Calculated properties

r2SCAN predicts that the ε-tantalum(III) nitride(10-10) surface (P-62m) (6.0 Å thick layer) (remark: doubtful: it includes the strain energy of another functional's geometry) has an E_surf of 3.52 J/m².